First-principles data

[r²SCAN] Rh3IrIn4 [P4/mmm]: rigidity modulus = 70.0 GPa, elastic modulus (E) = 186 GPa, Poisson's coefficient ν = 0.33, crystallographic density D_x = 12.1 g/cm3, bulk modulus = 179 GPa, universal elastic anisotropy (A_U) = 0.81